a-GeSe2, reaction Ge-Se + H2O → Ge-OH + H-Se of one molecule with one Ge-Se bond, averaged over 3 representative bonds by PBE0-D3(BJ) on r2SCAN+rVV10 geometries (remark: barely checked against measurements; a learned potential made the glass; probably about 0.2 eV too low, to judge by coupled cluster on molecules; at some sites a higher saddle may lie on the way) -> energy of the transition state with respect to the separated reactants (free molecule and glass) 1.05 eV, activation energy relative to the molecule's lowest-energy state next to the bond 1.43 eV
α-cristobalite SiO2(101) surface with a single-silanol density of 4.9 nm⁻², reaction O-Zr(NEtMe)3* + O3 → O-Zr(NEtMe)2(NMeCHMe-OOOH)* (oxidant's insertion; following O-H* + Zr(NEtMe)4 → O-Zr(NEtMe)3* + HNEtMe; the grafted Zr is bonded to one O and one OH of the surface), cell cross-section 1.63 nm² parallel to the surface by r2SCAN+rVV10 (remark: not checked against measurements; a higher saddle may lie on the way; a spin crossing wasn't calculated; one determinant describes ozone poorly) -> transition state energy with respect to the isolated reactants -1.23 eV, reverse barrier from an intermediate 1.41 eV
a-GeSe, reaction Ge-Ge + HCl → Ge-Cl + H-Ge of one molecule with one Ge-Ge bond, one 2.6 Å Ge–Ge bond picked for a low transition state, attacked Ge bonded to 3 Se and 1 Ge, leaving Ge bonded to 2 Se and 1 Ge at 92° and 93° to the bond by r2SCAN+rVV10 (remark: barely checked against measurements; a learned potential made the glass; probably about 0.2 eV too low, to judge by coupled cluster on molecules; the highest of 2 saddles; the attacked bond doesn't fully break) -> energy of the transition state with respect to the separated reactants (free molecule and glass) 0.70 eV, activation energy relative to the molecule's lowest-energy state next to the bond 0.67 eV
clean Si(111)-(2×2) with adatoms, reaction PH2C(CH3)3(g) → PHC(CH3)3* + H* (dissociative adsorption; PHC(CH3)3 goes to the Si rest atom and H to the Si adatom) at an adatom and the nearest rest atom (bare Si and bare Si), cell cross-section 1.54 nm² parallel to the surface by HSE06-D3(BJ)//r2SCAN+rVV10 (remark: r2SCAN+rVV10 missed its lab check on barriers; the path was followed in a higher electronic state) -> transition state energy with respect to the isolated reactants -1.09 eV, reverse barrier 1.26 eV
β-Si3N4(0001) with 6.0 F and 6.0 NH per nm², etch step (*N)2SiF2 + Cl(g) → (*N)SiClF2 + *N• (Cl• breaking the Si-N back bond, from the Si side; once the site has reacted with 1 HF; the site also has a dative bond to *NH2), 1.50 nm² cell by rev-vdW-DF2//r2SCAN+rVV10 (remark: r2SCAN+rVV10 missed its lab check on barriers; any barrier to the etchant's arrival is left out; semilocal DFT tends to lower or remove radicals' barriers; the saddle covers only a later part of the step; the saddle may be that of another motion; without the halogen atom's spin-orbit coupling) -> TS energy relative to separated reactants -0.26 eV
a-HfSiO4, reaction Hf-O + CH3OH → Hf-OCH3 + H-O of one molecule with one Hf-O bond, for a single site chosen for its low-energy transition state, bond length 1.98 Å, the Hf under attack bound to 6 O and the departing O to 1 Si and 1 Hf at 142° to that bond by r2SCAN+rVV10 (remark: barely checked against measurements; a learned potential made the glass; other bonds change too; probably about 0.2 eV too low, to judge by coupled cluster on molecules; the search is unsure in glasses with a metal; the attacked bond doesn't fully break; a higher saddle may lie on the way) -> energy of the transition state with respect to the separated reactants (free molecule and glass) -0.63 eV, activation energy relative to the molecule's lowest-energy state next to the bond 0.37 eV